r²SCAN+rVV10 predicts that an inhibitor layer of 2,2,6,6-tetramethyl-3,5-heptanedione (enol) (bound by Hthd → C11H19O2* + ½ H2) on bare Cu(111) surface (1.48 nm² cell, 0.7 molecules per nm²) has an average O-Cu distance in the surface bonds of 2.15 Å, a mean Q_Bader of a molecule's largest adsorbed fragment of -0.78 e and a Δμ_z of the cell relative to the uninhibited surface, with z along the outward normal and positive meaning positive end outward of 0.94 e Å.